Calculated properties

| formula | space group | functional | result |
|---|---|---|---|
| monoclinic C10H12O3 | P21, no. 4 | r²SCAN+rVV10 | me* (DOS) 5.1 m0; conduction band effective density of states Nc at 300 K 2.9e+20 cm^-3; ΔE to next CB 0.04 eV; hole eff. mass 11 m0; m*_DOS,h 14 m0; NV (300 K) 1.3e+21 cm^-3 |
| NaAgSnSe3 | P21/m | r²SCAN+rVV10 | distance to the convex hull 41 meV per atom; energy of cohesion 3.22 eV per atom; mass per unit volume 5.41 g cm⁻³; formation energy per atom including spin-orbit coupling -0.573 eV per atom |
| KTlSrCl6 | P-31c | r²SCAN+rVV10 | minimum Tl–Cl interatomic distance 2.61 Å; minimum Sr–Cl interatomic distance 2.89 Å; minimum K–Cl interatomic distance 3.10 Å |
| tetragonal BiNbO6Sc | P42nm, no. 102 | DFT (r2SCAN) | mean Bader atomic volume of bismuth 15.1 Å^3; mean Bader atomic volume of scandium 8.5 Å^3; mean Bader atomic volume of niobium 9.1 Å^3; mean Bader atomic volume of oxygen 13.9 Å^3 |